Simulation summary

r2SCAN+rVV10 gives an isolated Ru adatom on Mo(110) with 25% Ag in the top layer (remark: the adatom is metastable, as it's lower once it enters or rearranges the surface; the added element's arrangement is assumed) an adatom–surface-atom exchange energy of -0.950 eV.
r2SCAN+rVV10 predicts that a single adsorbed ruthenium atom on (100)-oriented copper strained 1.5% in biaxial tension has an adatom–surface-atom exchange energy of -0.681 eV.